Computed values

Co in Fm3̄m, under [110] uniaxial tensile stress
functional: DFT (PBEsol)
small-strain Young's modulus: 327 GPa

CoSi in P2₁3, B20 structure, tensile strain along [110] with all other stress components zero
functional: r2SCAN meta-GGA
small-strain Young's modulus: 341 GPa